r2SCAN+rVV10 predicts that C11H9NO4 (P21) has a field gradient Vzz (N) of -7.18 ×10²¹ V/m², a field gradient's asymmetry (N) of 0.20, a quadrupole coupling size (N) of 3.55 MHz and a highest NQR line (N) of 2.84 MHz. r²SCAN gives Mg4PdIn (I4/mcm) a field gradient Vzz (Mg) of 1.71 ×10²¹ V/m², a field gradient's asymmetry (Mg) of 0.57, a quadrupole coupling size (Mg) of 8.22 MHz, a highest NQR line (Mg) of 2.34 MHz, a field gradient Vzz (In) of -5.54 ×10²¹ V/m² and a field gradient's asymmetry (In) of 0.00. r²SCAN predicts that orthorhombic sodium lithium aluminum phosphide (Na2LiAlP2) (Cmce) has a field gradient Vzz (Li) of -0.014 ×10²¹ V/m², a field gradient's asymmetry (Li) of 0.69, a quadrupole coupling size (Li) of 0.013 MHz, a highest NQR line (Li) of 0.007 MHz, a field gradient Vzz (Al) of 0.19 ×10²¹ V/m² and a field gradient's asymmetry (Al) of 0.36. r2SCAN+rVV10 predicts that monoclinic intermetallic Sr5Pd2Bi5 (C2/m) has a field gradient Vzz (Pd) of 9.86 ×10²¹ V/m², a field gradient's asymmetry (Pd) of 0.22, a quadrupole coupling size (Pd) of 157 MHz and a highest NQR line (Pd) of 46.8 MHz. r²SCAN predicts that Y2Pd4AlGe3 (P-4m2) has a field gradient Vzz (Y) of -2.74 ×10²¹ V/m², a field gradient's asymmetry (Y) of 0.97, a field gradient Vzz (Al) of -1.72 ×10²¹ V/m², a field gradient's asymmetry (Al) of 0.00, a quadrupole coupling size (Al) of 6.10 MHz and a highest NQR line (Al) of 1.83 MHz. r²SCAN gives tetragonal rubidium potassium protactinium fluoride (Rb2KPaF8) (I-4m2) a field gradient Vzz (F) of 5.02 ×10²¹ V/m² and a field gradient's asymmetry (F) of 0.03. r²SCAN predicts that tetragonal strontium tantalum niobium oxide (SrTa2Nb2O6) (P4/mmm) has a field gradient Vzz (Sr) of 0.04 ×10²¹ V/m², a field gradient's asymmetry (Sr) of 0.00, a quadrupole coupling size (Sr) of 0.321 MHz, a highest NQR line (Sr) of 0.054 MHz, a field gradient Vzz (Ta) of -27.4 ×10²¹ V/m² and a field gradient's asymmetry (Ta) of 0.00. r2SCAN+U gives trigonal strontium cerium iron oxide (Sr3CeFe2O9) (P-3m1) a field gradient Vzz (Fe) of 0.52 ×10²¹ V/m² and a field gradient's asymmetry (Fe) of 0.00.